| Compound | Symmetry | System | expt. | Theory | Remark | Net magnetic moment [μB per atom] |
|---|---|---|---|---|---|---|
| ErKTe2 | R-3m | - | - | DFT (LDA) | - | 0.70 |
| Cr2Te3Se | P2_1 | - | - | DFT (r2SCAN) | - | 1.02 |
| Ni5Ag | Cmmm | - | - | DFT (LDA) | - | 0.43 |
| ZrV3S5Te3 | P3m1 | - | - | r2SCAN+D3(BJ) | - | 0.29 |
| CoFe7N2 | I4/mmm | - | - | rev-vdW-DF2 | - | 1.78 |
| MnCaSe2O8 | C2/m | at the lattice parameters of CaMnS2O8 | - | DFT (r2SCAN) | - | 0.42 |
| Co2Ir3 | I4/mmm | - | - | DFT-PBEsol | - | 0.42 |
| Co4RhTa | F-43m | - | - | DFT-PBEsol | - | 0.91 |
| Ni2PtCoFe2 | P4mm | ε_biax = -0.8% in the (110) plane | - | DFT-PBEsol | - | 1.43 |
| Ni2RhSc | P4/mmm | at the lattice parameters of ScRhPt2 | - | DFT (LDA) | - | 0.17 |
| MgMnC2O6 | R-3 | -1.5% biaxial strain in the (10-10) plane, other dimensions held | - | M08-SO | - | 0.50 |
| Mn2SrAs2 | P-3m1 | at the lattice parameters of SrMn2P2 | - | MS0 | - | 1.26 |
| L21 TiCo2Mn | - | - | - | DFT (r2SCAN) | doubtful | 1.25 |
| Heusler SnCo2Mn | - | strained +3.38% in shear between [110] and [001] | unstrained SnCo2Mn (Fm-3m): saturation moment per atom 1.27 μB | mBEEF | - | 1.32 |
| InFeAg2O4 | C2/m | - | - | rev-vdW-DF2+U | - | 0.00 |
| O | P42/mnm | - | - | r2SCAN+D3(BJ)+SOC | - | 1.00 |